* loss of one I atom from adsorbed CH3CH2I to the Rh(111) surface, leaving C2H5* and I*, at a CO precoverage of 9.9 per nm², slab area 1.01 × 10⁻¹⁴ cm² per cell: rev-vdW-DF2 (remark: not checked against measurements) ΔE of reaction with adsorbates at infinite separation -0.09 eV
* α-cristobalite SiO2(101) at a hydroxyl coverage of 4.9 nm⁻² (one OH per silanol Si), reaction Mg-O-H* + AlMe3 → Mg-O-AlMe2* + CH4 (next cycle's ligand exchange; following O-H* + MgCp2 → O-Mg(C5H5)* + CpH and then O-Mg(C5H5)* + H2O → O-Mg(OH)* + CpH; the grafted Mg is bonded to two O and one OH of the surface), simulation box cross-sectional area: 1.63 nm2: rev-vdW-DF2//r²SCAN+rVV10 (remark: not checked against measurements; the reference surface relaxed to a lower form; the starting fragment isn't quite the equation's; the surface rearranged as it relaxed) ΔE_rxn (separated reactants → separated products) -1.34 eV, E_rxn at the preferred site among those considered (non-interacting reactants to non-interacting products) -1.45 eV, E(adsorbed products before desorption) − E(separated reactants) -1.50 eV, volatile by-product desorption energy 0.16 eV
* AlFI* → AlF* + I* over the clean Al-terminated D023-ZrAl3(110) surface: r²SCAN+rVV10//rev-vdW-DF2 (remark: this method puts whole depositions too far uphill) ΔE of reaction with adsorbates at infinite separation 0.04 eV
* otherwise clean Ge(001)-(2×1) surface, reaction GeCl3* → GeCl2* + Cl* (decomposition of an adsorbed fragment; the group's Cl moves to a surface Ge atom that is two bonds from its site, and its Ge atom bonds to a surface Ge atom that is bonded to its site) at neighbouring atoms of two dimers in one row (Ge-GeCl3 and Ge-Cl), slab model with a 2.56 nm² lateral cell: rev-vdW-DF2//r²SCAN+rVV10 (remark: not checked against measurements; other bonds change too; the surface rearranged as it relaxed) reaction energy ΔE 0.30 eV